Calculated properties

Within ωB97M-V//r2SCAN+rVV10, butanoic acid adsorbed on methylated amorphous SiO2 (a model of SiOCH), with 2.8 Si-CH3 and 1.4 OH per nm² (1.45 nm² cell) (remark: not checked against measurements; one patch of a glass that a learned potential made; the slab may have a lower form) is found to have an energy of molecular adsorption, with negative values meaning bound of -0.97 eV.